Computed values

ScNi4Au (space group F-43m) by DFT-r2SCAN -> mean on site force constant (Sc) 115 N/m, mean on site force constant (Ni) 146 N/m, mean on site force constant (Au) 99 N/m
cubic perovskite CsCdF3 (space group Pm-3m) by DFT-r2SCAN -> mean phonon frequency (Cs) 70 cm-1, mean phonon frequency (Cd) 142 cm-1, mean phonon frequency (F) 218 cm-1